{"compound": "clean MgO(100) surface", "system": "surface Mg atom (bonded to 5 O, and to F of the adsorbate; 0.1 Å above the adsorbate-free surface's top heavy atom; one of 4 alike) beside intact adsorbed MoF6, surface concentration Γ = 0.71 nm⁻²", "method": "HSE06 ΔSCF on r2SCAN+rVV10 geometries", "remark": "its lab check passed, but had no case like this; its calibration, in a metal, may not carry over; a bond of the surface opens", "binding energy E_b of the magnesium 2p3/2 level with respect to the vacuum level of the surface without adsorbates (calibrated to one measured line) [eV]": 53.98}